WPt5Zn4 (space group P4/mmm) | DFT-r2SCAN | mean Bader basin volume (W) 13.3 Å³ | mean Bader basin volume (Pt) 17.9 Å³ | mean Bader basin volume (Zn) 10.3 Å³
PbCl2-type Cl₂Sn | r2SCAN+rVV10 | mean Bader basin volume (Sn) 22.7 Å³ | mean Bader basin volume (Cl) 27.9 Å³
Zn-Al compound ZnAl (space group P4/nmm) | DFT-r2SCAN | mean Bader basin volume (Zn) 15.7 Å³ | mean Bader basin volume (Al) 14.7 Å³
B₆GaO₁₈ScSr₆ (space group R-3) | DFT-r2SCAN | mean Bader basin volume (Sr) 16.1 Å³ | mean Bader basin volume (Sc) 8.4 Å³ | mean Bader basin volume (Ga) 6.8 Å³ | mean Bader basin volume (B) 1.5 Å³ | mean Bader basin volume (O) 14.4 Å³